First-principles data

crystal  space group  theory  calculated band-gap energy [eV]
TlSbTeSe  P2$_{1}$/m  r2SCAN+rVV10  0.53